First-principles data

compound; system; method; remark; interfacial Ti–N contact density (Ti in the film, N in the electrode) [per nm²]; minimum Ti(film)–N(electrode) interatomic distance d_min [angstrom]; mean separation of film Ti and electrode N atoms in contact across the interface [angstrom]; interfacial Ti–V contact density (Ti in the film, V in the electrode) [per nm²]; shortest distance from a film titanium atom to an electrode vanadium atom [angstrom]; mean separation of film Ti and electrode V atoms in contact across the interface [angstrom]
a shorted capacitor of tetragonal (P4mm) PbZr0.5Ti0.5O3 (001) between VN(001) electrodes; 17 cation planes thick, ending in (Zr,Ti)O2, ordered alloy, rock-salt VN strained to fit the film, abrupt single-domain model, at the interface that the polarization points away from; r2SCAN+rVV10; not checked against measurements; 3.1; 2.27; 2.27; 12.6; 3.10; 3.10